First-principles data

Compound  Case  Theory  Remark  Length of the newly formed Hf-F bond in the product [Å]
bare monoclinic HfO2(001)  etch step *HfF3 + HF(g) → *HfF3-F + H (on 1 OH), where F is shared with Hf (HF splitting its H-F bond; once the site has reacted with 3 HF), 1.06 nm² cell  r²SCAN+rVV10  the surface is metastable, as it has a lower form  2.12